DFT results

crystal, theory, r_Br–H (new bond in product 2) [Å], Br–H Mayer bond order in the second product (new bond), charge on the bromine centre in the second product by Hirshfeld partitioning [e]
abstraction reaction SiCl(CH₃)₃ + Br → SiCl(CH₂)(CH₃)₂ + HBr in the gas phase, ωB97X-D3(BJ), 1.42, 0.99, -0.10